crystal, symmetry, system, method, result
B₃N₂As, I-4m2, uniaxial [110] strain of +2.25%, r²SCAN, average strain perpendicular to the loading direction -0.387 %
MgV₂O₆, C2/m, -, HSE, calculated E_g 4.26 eV